Simulation summary

With r2SCAN meta-GGA, we obtain for tetragonal MnFe3 (P4/mmm) a ΔH_f of 0.08 eV/atom.

Calculations on Cr2AlB2 MAB phase with r2SCAN meta-GGA yield a ΔH_f of -0.39 eV/atom.

Calculations on rhombohedral NaAgPb2F6 (R3) with r2SCAN meta-GGA yield a high-frequency dielectric constant of 3.22.

With r2SCAN meta-GGA, we obtain for orthorhombic LiLaSnP2 (Pnma) a theoretical minimum vertical gap between the valence and conduction bands of 0.80 eV.

With r2SCAN meta-GGA, we obtain for monoclinic YMn8Fe4 (Cm) a net magnetic moment μ of 0.11 μB per atom.

With r2SCAN meta-GGA, we obtain for orthorhombic Lu3O4Cl (Cmcm) a ΔH_f of -3.63 eV/atom.

Calculations on Ag3SI (R3) with GGA-PBE yield a net magnetic moment μ of 0.00 μB per atom.

With r²SCAN+U+rVV10, we obtain for 3R-AgFeO2 a net magnetic moment μ of 0.00 μB per atom.

Calculations on MnI2 (Pnnm) with r²SCAN+U+rVV10 yield a mean atomic volume of 33.5 A^3/atom.

With r²SCAN+rVV10, we obtain for tetragonal CsFeCrTe2 (I-4m2) (remark: the magnetic order is undecided) a net magnetic moment μ of 0.20 μB per atom.

Calculations on tetragonal Ca2MnGe2 (I4_1/amd) with r2SCAN meta-GGA yield a largest atomic magnetic moment of 3.92 Bohr magnetons, a magnetisation μ_0M of 0.01 T, an absolute value of the spin polarization at E_F of 35 % and a FM stabilisation energy against the most favourable competing order of -297 meV per magnetic atom.

With r2SCAN meta-GGA, we obtain for cubic GdPd2Hg (Fm-3m) a bulk modulus B of 110 GPa.